First-principles data

| formula | case | theory | remark | result |
|---|---|---|---|---|
| the aqueous cleavage of the Sn-O bond of Sn(OH)-OSnOH (a cluster model of SnO) by HF | 3 further explicit waters, etchant at 1 mol/L, a path on which the metal first binds the new group | r²SCAN-D4/SMD//B3LYP-D4 | this method missed its lab check; no saddle was found, so a constrained structure stands in for it; includes the metal's uptake of water; the metal may hold too few waters; forms with a further bridge, which can be much lower, were left out | ΔG‡(TS2) with respect to the separated reactants for Sn–O bond scission at 25 °C -86.8 kJ mol⁻¹ |
| bare AlN(10-10) | etch step *AlCl2 + Cl2(g) → *AlCl2-Cl + Cl (on 1 Al and 1 N), where Cl is shared with Al (Cl2 splitting its Cl-Cl bond; once the site has reacted with 2 Cl2), 0.93 nm² cell | HSE06-D3(BJ)//r²SCAN+rVV10 | not checked against measurements; a barrierless path may exist; a higher saddle may lie on the way; a lower path may exist; other bonds change too; the product is barely a minimum; the product isn't quite the equation's; the saddle covers only a later part of the step; the saddle covers only part of the step | reverse activation barrier, E_a,rev 0.00 eV |